DFT (PBEsol) predicts that the Ni7Ge2Si (100) surface (space group I4/mmm, no. 139) (7.2 Å thick film) has a work function Φ of 4.65 eV.
hybrid DFT (HSE06) predicts that Hf2Sn2S5Te3 (space group Cm) has a mean density of states in a window of roughly ±0.4 eV centred on EF of 0.136 states/eV per atom.
vdW-DF-C09 gives the point defect Mg(Ag) in MoPd9Ag2 (space group P4/mmm, no. 123) (1 out of 4) a mean density of states in a window of roughly ±0.4 eV centred on EF of 0.962 states/eV per atom.
BEEF-vdW predicts that the point defect V(Ge)⁰ (site 2 of 3) in Y2Cu3GaGe4 (space group P-4m2, no. 115) (supercell size: 30 atoms) has a mean density of states in a window of roughly ±0.4 eV centred on EF of 0.275 states/eV per atom.